| crystal | space group | functional | result |
|---|---|---|---|
| C₁₈H₁₅FO | Pc | r2SCAN+rVV10 shifted to the HSE06 gap | long-wavelength refractive index 1.79; ion-clamped dielectric constant 3.20; n at 589 nm 1.84; birefringence Δn at long wavelengths 0.168; optical birefringence at 589 nm 0.200; constringence 21 |
| (NH₄)₂SeBr₆ | Fm3̄m | r2SCAN+rVV10 shifted to the HSE06 gap | long-wavelength refractive index 2.38; ion-clamped dielectric constant 5.65; n at 589 nm 2.73; energy at which direct absorption first reaches 1 per micrometre 2.59 eV; calculated absorption onset relative to the band gap 0.35 eV; energy at which direct absorption first reaches 10 per micrometre 2.64 eV |
| C₂₀H₁₈OS | P2₁ | r2SCAN+rVV10 shifted to the HSE06 gap | long-wavelength refractive index 1.84; ion-clamped dielectric constant 3.39; n at 589 nm 1.92; birefringence Δn at long wavelengths 0.172; optical birefringence at 589 nm 0.244; constringence 13 |
| K4NaF5 | R-3m | r2SCAN shifted to the HSE06 gap | long-wavelength refractive index 1.39; ion-clamped dielectric constant 1.93; n at 589 nm 1.39; birefringence Δn at long wavelengths 0.001; optical birefringence at 589 nm 0.001; constringence 100 |